Simulation summary

We ran r2SCANh on Hg3STe2 (P1) (remark: doubtful: it includes the strain energy of another functional's geometry) and found that its energy relative to the C2 order with 38% unlike pairs is 3.672 meV/atom.